| Formula | Symmetry | Method | Mean atomic volume [Å³/atom] |
|---|---|---|---|
| Ag2VO4 | P-1 | DFT (r2SCAN) | 14 |